Simulation summary

Within r2SCAN on r2SCAN+rVV10 geometries, a surface Hf atom (bonded to 6 O, and to N of the adsorbate; 1.4 Å below the adsorbate-free surface's top heavy atom; one of 2 alike) beside reacted W(NtBu)2(NMe2)2 (turned into C12H31N4OW (with OH from the slab, on Hf and O)) on surface-hydroxylated m-HfO₂(1̄11) (2.3 OH_t and 2.3 OH_br per nm²) (adsorption density 0.57 nm⁻²) (remark: other products may be lower) is found to have a Bader atomic charge q(Hf) in the electronic ground state of 2.66 e, a QTAIM charge of Hf in the presence of the core hole, including the hole's charge of 2.77 e and a range of initial-state Hf 4f7/2 core-level shifts among like atoms (max − min) of 0.18 eV. Tc on Si's site in alpha-quartz SiO2 [P3221] (net spin 3 μB at charge 0 and 4 μB at charge -1) was studied in HSE06 (remark: such barriers missed their lab check, and real ones can be far lower), where its ΔE_b for e⁻ capture (Marcus), initial charge state 0 equals 0.25 eV and its hole capture barrier from Marcus theory (initial charge state -1) equals 1.81 eV.